Computed values

* LiBGeO4(100) surface [I-4, No. 82], 11.4 Å film: RPBE (remark: doubtful: it includes the strain energy of another functional's geometry) surface energy σ 1.42 J m⁻²
* GaAlAsSb [P3m1], (11-20) surface, 6.3 Å film: PET-OMAD-S (machine-learned potential) surface energy σ 0.53 J m⁻²